Calculated properties

monoclinic ScBiS₂ (C2/c, No. 15) was studied in HSE06 hybrid DFT, where its volume equals 24.6 A^3/atom.